Computed values

| crystal | space group | case | functional | result | observed |
|---|---|---|---|---|---|
| IrCoRu₂Mo₂Si₆ | Fmm2, No. 42 | +2.4% shear, axes [010] and [001] | HISS | average DOS within approximately ±0.4 eV of the Fermi level 0.292 states/eV per atom; ΔE vs. the undeformed cell 1.397 meV per atom; shear stress component 1.237 GPa | - |
| Ga₂InP₂Sb | Cm, No. 8 | - | OFR2 | average DOS within approximately ±0.4 eV of the Fermi level 0.060 states/eV per atom | - |
| Cu₂Ru | Cmcm, No. 63 | - | r²SCAN+SOC | average DOS within approximately ±0.4 eV of the Fermi level 0.939 states/eV per atom | - |
| Zn₄Au₃Ag₃ | C2/m, No. 12 | - | HSE06 hybrid DFT | average DOS within approximately ±0.4 eV of the Fermi level 0.230 states/eV per atom | - |
| Pd₆ZrHf₂Mg₃ | Immm, No. 71 | - | r²SCAN+SOC | average DOS within approximately ±0.4 eV of the Fermi level 0.565 states/eV per atom | - |
| W₄La₂SiGe₃C₂ | I4mm, No. 107 | ε_[110] = -0.8%, uniaxial | rMS-RPBEl | average DOS within approximately ±0.4 eV of the Fermi level 0.449 states/eV per atom | - |
| L12 AlFe₃ | Pm3̄m, No. 221 | - | r²SCAN+rVV10 | average DOS within approximately ±0.4 eV of the Fermi level 0.437 states/eV per atom; spin polarization ratio near the Fermi energy -46.71 %; maximum local spin moment 2.561 μ_B | AlFe3 (D03, Fm-3m): ordered moment 2.14 μB (for Fe, the other Fe site, not Fe1) |
| Ru₆ScP₄ | P6̄m2, No. 187 | - | rev-vdW-DF2 | average DOS within approximately ±0.4 eV of the Fermi level 0.477 states/eV per atom | - |
| CaFe2Si2 | Fmmm | - | r2SCAN meta-GGA | average DOS within approximately ±0.4 eV of the Fermi level 0.512 states/eV per atom; spin polarization ratio near the Fermi energy 11.71 %; maximum local spin moment 2.282 μ_B | - |
| SnGaCo₂Fe₈ | I4/mmm, No. 139 | - | DFT-LDA | average DOS within approximately ±0.4 eV of the Fermi level 1.089 states/eV per atom; spin polarization ratio near the Fermi energy -30.41 %; maximum local spin moment 2.575 μ_B | - |
| NiPt₄ | I4/m, No. 87 | - | DFT (PBEsol) | average DOS within approximately ±0.4 eV of the Fermi level 1.545 states/eV per atom; spin polarization ratio near the Fermi energy -15.87 %; frequency of the highest optical mode at Γ in the computed cell 204.2 cm⁻¹; maximum local spin moment 0.552 μ_B | - |
| AlTi₂LaC | P4/mmm, No. 123 | - | DFT (PBEsol) | average DOS within approximately ±0.4 eV of the Fermi level 0.943 states/eV per atom; frequency of the highest optical mode at Γ in the computed cell 553.4 cm⁻¹ | - |